| compound | symmetry | case | functional | remark | result |
|---|---|---|---|---|---|
| Sb2B2P3As | P3m1, no. 156 | on the lattice of Al2B2P3As | DFT-PBEsol | - | density of states within about 0.2 eV of the Fermi level 0.331 states/eV per atom |
| TiMnPd6 | P4/mmm | - | LAK | doubtful: it includes the strain energy of another functional's geometry | energy of formation -0.42 eV/atom |
| NiRh4La2As3 | P-4m2, no. 115 | - | DFT-r2SCAN | - | net moment 0.08 μB/atom |
| Mn2TiS4 | Cm | -0.8% biaxial strain in the (001) plane | PBEsol+DMFT | - | largest lasting moment of a d shell in the paramagnet 4.333 μB; largest instantaneous moment of a d shell 4.397 μB |
| CuFe | P4/mmm, no. 123 | - | PBEsol+DMFT | - | largest lasting moment of a d shell in the paramagnet 2.080 μB; largest instantaneous moment of a d shell 2.475 μB |
| Nb2FeS6 | Cm, no. 8 | +1.6% uniaxial strain along [010] | HSE06+D3 | - | calculated band gap 1.87 eV |
| Ni3GeS4 | Fmm2, no. 42 | - | DFT-r2SCAN | - | lattice constant a 7.193 Å; lattice constant b 7.203 Å; lattice constant c 10.25 Å; density 4.714 g/cm³; mean distance to the nearest neighbour 2.195 Å |
| Cr7S8 | C2/m, no. 12 | on the lattice of Cr7Se8 | DFT-r2SCAN | - | density of states within about 0.4 eV of the Fermi level 0.384 states/eV per atom; spin polarisation near the Fermi level 83.63 %; largest spin moment on one atom 3.743 μB |